DFT results

According to r²SCAN on HSE06 geometries, a vacancy–Al defect pair (V$_\text{O}$–Al$_\text{Ge}$) in rutile GeO$_{2}$ (charge 0, spin 1/2, about C2v symmetry, nucleus: O with 3 Ge at 1.88 to 1.90 Å, 1.9 Å from the atom with the most spin, mean of 4 alike) (remark: this charge is never the stable one; in a test radical the isotropic part was over 25% off the all-electron value) has an a$_{iso}$(¹⁷O) of -49.0 MHz and a ¹⁷O dipolar hyperfine coupling T (A∥ = a$_{iso}$ + 2T) of -5.07 MHz. At the LAK with a full core hole on r²SCAN geometries level, an O atom (neighbours Ga at 1.86 Å (which has 4 O), Ga at 1.87 Å (4 O), In at 2.17 Å (5 O); 2.55 Å from the defect) at an O vacancy (charge +2; the missing O was bonded to 3 In and 1 Ga; nearest metals In at 2.0 Å, In at 2.2 Å, Ga at 2.4 Å, In at 2.8 Å and Zn at 3.6 Å) in amorphous InGaZnO4 of low density (4.75 g/cm³) (1 eV broadening, energy scale calibrated to ZnO's measured peak) (remark: such values missed their lab check; a learned potential made the glass; includes a lasting rearrangement of the glass) shows a photon energy at which the O K-edge absorption cross section first reaches 0.25 Mb of 532.36 eV, a center of mass of the O K-edge XAS spectrum between 528 and 548 eV of 538.58 eV, an E$_{peak}$ (O K-edge XAS, peak 1 of 3) of 534.1 eV, an E$_{peak}$ (O K-edge XAS, 2nd of 3 peaks) of 536.3 eV and an oxygen K-edge NEXAFS peak position (3rd peak out of 3) of 543.9 eV. At the LAK on r²SCAN geometries level, an In atom (bonded to 5 O; to 6 O without the defect; 2.61 Å from the defect) at an O vacancy holding one H (charge +1; as H on metal; the missing O was bonded to 4 In; nearest metals In at 1.9 Å, In at 2.1 Å, In at 2.4 Å, In at 2.6 Å and In at 3.3 Å) in amorphous In-Zn oxide (In:Zn = 2:1) (remark: such values missed their lab check, which had only other elements; a learned potential made the glass; the sign means little, as η is near 1) shows a C_Q (e²qQ/h) of ¹¹⁵In of -200 MHz. At the DFT-LDA level, monoclinic (P21/c) HfO$_{2}$ where Y occupies 3.12% of the cation sites and H occupies 1.56% of the anion sites (fully relaxed Hf$_{31}$YO$_{63}$H supercell, one special quasi-random structure) (remark: not checked against measurements) shows a shortest pseudocubic lattice parameter of 5.060 angstrom, an intermediate pseudocubic lattice constant of 5.143 angstrom and a longest cell edge in the pseudocubic setting of 5.225 angstrom. According to r²SCAN on r²SCAN+rVV10 geometries, one Kr atom in non-crystalline Ta$_{2}$O$_{5}$ (remark: not checked against measurements; a learned potential made the glass) has an incorporation energy at the lowest-energy site (relative to the isolated gas species, negative if bound, median of 5 supercells) of 0.87 eV. At the r²SCAN level, La on Al's site near the interface of amorphous Al2O3 on amorphous InGa3Zn2O8 (0.4 Å into the amorphous InGa3Zn2O8 from interface 1, at a site bonded to 5 O, Fermi level at the VBM of amorphous InGa3Zn2O8, against double hcp La and fcc Al) (remark: one site in one model; includes a wider rearrangement of the stack; not converged with the cell's size; not checked against measurements) shows a formation energy (q = +2) of -0.08 eV. At the HSE06 ΔSCF on r²SCAN+rVV10 geometries level, a Si atom (in F2Si; bonded to 2 F, and to 2 O of the surface) of the adsorbed product of the step O-H* + O-SiF3* → (O)2SiF2* + HF (earlier: SiF4 binds at O-H and loses F as HF) on amorphous SiO$_{2}$ surface with OH at an areal density of 4.1 nm⁻² (0.69 nm⁻² coverage) (remark: its lab check passed, but had no case like this; one small patch, and a learned potential made the glass; the surface is metastable, as it has a lower form; the product may have lower forms) shows a Si 2p3/2 BE (vs. E$_{vac}$ of the adsorbate-free surface, one-point calibration to experiment) of 110.15 eV and a Si 2p3/2 relative binding energy (substrate line set to zero) of 1.24 eV. At the HISS level, a vacancy of O in wurtzite BeO (space group P63mc) (net spin 1 μB at charge +1 and 0 μB at charge 0) (remark: such values missed their lab check) shows a 0 K emission peak width (FWHM) for capture of a CBM electron by the +1 charge state of 0.94 eV and a full width at half maximum of the emission band at 0 K for hole capture at charge 0 of 1.01 eV. According to r²SCAN molecular dynamics, the recoil ejection of MoH from the surface of (110) surface of molybdenum, initially bare, with 10.7 hydrogen atoms added per square nanometer (MoH with its shared ligands kicked outward normal to the surface, its Mo bonded to 10 surface Mo and 2 surface H atoms, its H atoms making 2 bonds to surface Mo, Mo 1.06 Å under the uppermost atom, 0.84 nm², 0 K, one run at 8.915 eV recoil, fragment being the kicked atoms carrying any ligands that held on, minus any that split away) has a local magnetic moment of the ejected fragment (atomic spheres) at 13.89 fs of 0.00 Bohr magnetons, a local magnetic moment of the ejected fragment (atomic spheres) at 27.09 fs of 2.12 Bohr magnetons, a local magnetic moment of the ejected fragment (atomic spheres) at 40.98 fs of 2.76 Bohr magnetons, a local magnetic moment of the ejected fragment (atomic spheres) at 57.6 fs of 3.53 Bohr magnetons, a local magnetic moment of the ejected fragment (atomic spheres) at 77.4 fs of 3.94 Bohr magnetons and a local magnetic moment of the ejected fragment (atomic spheres) at 101.6 fs of 4.31 Bohr magnetons. According to HSE, Ga on Al's site next to a vacancy of O in α-Al2O3 (space group R-3c) (net spin 0 μB at charge +2 and 1 μB at charge +1, in a metastable form at charge +1) (remark: one charge is never the lowest (negative U); such values missed their lab check) has a 0 K emission peak width (FWHM) for capture of a CBM electron by the +2 charge state of 0.73 eV and a full width at half maximum of the emission band at 0 K for hole capture at charge +1 of 0.73 eV. According to ωB97M-V/C-PCM//B3LYP-D4, the aqueous cleavage of the Si-N bond of Si(NH2)2(OH)-NHSiH3 (a cluster model of silicon nitride) by F⁻ (6 further explicit waters, etchant at 1 mol/L, associative path) (remark: this method missed its lab check; ωB97M-V's Si-N barriers are far below those from measured etch rates) has an activation free energy at 25 °C (largest rise from the reactants or any earlier minimum) of 61.4 kJ/mol and a per-bond log10 TST rate (rate in s⁻¹) for 1 M etchant at T = 25 °C of 2.0. According to DD-PBE0 on HSE06 geometries, Hg on Ge's site in diamond-cubic Ge (space group Fd-3m) (at the measured lattice, charge 0, spin 1, about C3v symmetry, nucleus: Ge with 4 Ge at 2.44 to 2.45 Å, 6.24 Å from the atom with the most spin, mean of 3 alike) (remark: the ground state is unsure; probably depends on the cell's size; sensitive to the k-mesh; the isotropic part lacks core polarization) has an a$_{iso}$(⁷³Ge) of -1.18 MHz and a ⁷³Ge anisotropic hf coupling A$_{aniso}$ (A∥ = A$_{iso}$ + 2A_aniso) of -0.62 MHz. At the rev-vdW-DF2 level, CH2NC adsorbed on Al/Ru-terminated RuAl(110) shows a smallest bond length between C of the adsorbate and Ru of the surface of 1.98 angstrom, a smallest bond length between C of the adsorbate and Al of the surface of 2.54 angstrom, a maximum C–N bond distance in the adsorbate of 1.31 angstrom and a maximum C–H bond distance in the adsorbate of 1.10 angstrom. According to HSE06 on r²SCAN geometries, an In atom (bonded to 6 O at 2.07 to 2.32 Å) in amorphous indium gallium zinc oxide with an atomic ratio of In:Ga:Zn = 4:1:1 (defect-free, melt-quenched sample 7) (remark: such values missed their lab check, which had only other elements; a learned potential made the glass) has a C_Q (e²qQ/h) of ¹¹⁵In of 139 MHz. According to transition-state theory with Eckart tunneling on PW6B95-D3(BJ)//ωB97X-D3(BJ), the gas-phase proton-transfer reaction RhF$_{6}$ + HCOOH → Rh(HCOO)F$_{5}$ + HF (remark: the same calculation in ωB97M-V missed its lab check on rates; another path may be far faster) has a log10 of the bimolecular rate constant in cm³/(molecule·s) at 100 °C (high-pressure limit) of -25.3, a log10 of the bimolecular rate constant in cm³/(molecule·s) at 200 °C (high-pressure limit) of -22.7, a log10 of the bimolecular rate constant in cm³/(molecule·s) at 300 °C (high-pressure limit) of -20.9 and a log10 of the bimolecular rate constant in cm³/(molecule·s) at 400 °C (high-pressure limit) of -19.6. At the HSE06//r²SCAN+rVV10 level, the removal of one surface atom as SiH(g) on initially bare Si$_{0.5}$Ge$_{0.5}$(100)-p(2×2) with buckled dimers after adsorption of 6.5 H per nm² (surface area of 1.23 nm² per cell) (remark: not checked against measurements; an upper bound; one random arrangement of the alloy) shows an E$_{removal}$ (easiest site found, any ligands from the surface) of 6.19 eV. According to r²SCAN with HSE06 band edges + a polaron self-interaction correction, a Hf atom occupying an Al lattice site (Hf$_\text{Al}$) in ordered In$_{0.5}$Al$_{0.5}$P (space group P-4m2, tetragonal) (remark: such peaks were too low in GaN; this method missed its lab check on levels) has a luminescence band maximum for radiative capture of a hole by the defect with charge 0 of 1.53 eV. According to harmonic transition-state theory on RPBE//rev-vdW-DF2, SiH$_{2}$I$_{2}$* → SiHI$_{2}$* + H* on Si-terminated tetragonal WSi$_{2}$(112) with 14.5 preadsorbed Si atoms/nm² (in-plane cell area 1.24 nm²) (remark: the surface itself rearranges; the layer rearranges into a lower form than its reference; the search may have missed a lower arrangement of the layer) has a log10 of the reactive uptake coefficient per gas-surface collision at T = 300 °C of -9.5. At the HSE06 ΔSCF on r²SCAN geometries level, an O atom (of a hydroxyl; neighbours In at 2.15 Å (which has 5 O), In at 2.17 Å (5 O), In at 2.52 Å (6 O); H at 0.989 Å; 0.99 Å from the defect) at an O vacancy holding two H (charge +2; as one H on metal and a hydroxyl; the missing O was bonded to 4 In; nearest metals In at 2.0 Å, In at 2.3 Å, In at 2.4 Å, In at 2.9 Å and In at 4.0 Å) in amorphous In$_{2}$O$_{3}$ (a-In$_{2}$O$_{3}$) (remark: a learned potential made the glass; without the cell's charged background, about 0.2 eV higher per unit of positive charge) shows a ΔBE(O 1s) relative to the O mean in the defect-free film of 1.48 eV. According to r²SCAN, O diffusion along the coincidence interface of Mo(110) with TiN(001) (12:10 lattice match, 26.2° rotation, strains of -1.9% and -4.1% in TiN) (remark: this method missed its lab check; an idealized interface) has a solute segregation energy from the preferred site in bulk molybdenum (negative for binding) of -2.71 eV. According to r²SCAN+rVV10, Ruddlesden-Popper Sr$_{5}$Ti$_{4}$O$_{13}$ with 1 La and 1 Na substituting for Sr per 2 formula units (most stable ordering found, fully relaxed to zero stress, space group P1, a ≤ b in the undistorted Ruddlesden-Popper cell) (remark: not checked against measurements; functionals disagree on whether it's polar; includes local shifts around the defects) has an average polar displacement of Ti along a of 0.000 angstrom, a polar displacement parallel to b averaged over titanium sites of 0.000 angstrom and a mean Ti polar displacement ⟨u$_{c}$⟩ of 0.049 angstrom. According to HSE, a vacancy–F defect pair (V$_\text{O}$–F$_\text{O}$) in hexagonal La$_{2}$O$_{3}$ (charge -2, spin 3/2, on the O site with 6 La at a mean 2.73 Å and the O site with 4 La at a mean 2.39 Å, about Cs symmetry, nucleus: O with 4 La at 2.30 to 2.43 Å, 2.43 Å from the atom with the most spin, mean of 2 alike) (remark: the ground state is unsure) has a ¹⁷O principal hyperfine coupling constant (smallest in magnitude) of 0.96 MHz, a ¹⁷O A-tensor eigenvalue of intermediate magnitude of -1.37 MHz, a principal component of A(¹⁷O) with the largest absolute value of -2.92 MHz and a core-polarization contribution to the ¹⁷O isotropic hyperfine coupling constant of 1.42 MHz. According to LAK on r²SCAN geometries, an O atom (bonded to 2 In and 1 Ga; 3.06 Å from the defect) at an O vacancy with one H 3.7 Å away (charge -1; as H on metal; the missing O was bonded to 1 In and 2 Ga; the metals nearest to the vacant site are In at 1.5 Å, In at 2.0 Å, In at 2.4 Å, In at 3.3 Å and Ga at 3.3 Å) in amorphous In-Ga-O with In:Ga = 1:1 (remark: such values missed their lab check; a learned potential made the glass; it may ionize in a larger cell; metals trap two of the electrons, and in HSE06 such forms are almost never as stable as charge +1) has a NQCC C_Q for ¹⁷O of 4.91 MHz. According to optB88-vdW//rev-vdW-DF2, P loss from adsorbed MoP(PF$_{3}$)$_{3}$ to give Mo(PF$_{3}$)$_{3}$* and P* on β-Mo$_{2}$N(001) with Mo/N termination (remark: the same calculation in rev-vdW-DF2 missed its lab check; the program warned about an electronic state; no saddle was found on the path) has a ΔE$_{max}$ of the proposed path vs. adsorbed reactant of 0.18 eV.